AuPtScMg (F-43m, #216) by DFT (PBEsol) (remark: without LO-TO splitting) → highest zone-center phonon frequency 272 cm-1